Calculated properties

PBE+D2 run on CuPt-ordered In₂AsSb (R3m) finished: average volume per atom = 31 Å^3/atom